DFT results

Task: estimate the rMS-RPBEl result for HfMo3S6Te2 (space group P3m1).
Answer: D(E) averaged from about 0.4 eV below to about 0.4 eV above EF 0.177 states/eV per atom

Task: estimate the r²SCAN+rVV10 result for TaS2 (space group Pa-3, cubic).
Answer: D(E) averaged from about 0.4 eV below to about 0.4 eV above EF 0.815 states/eV per atom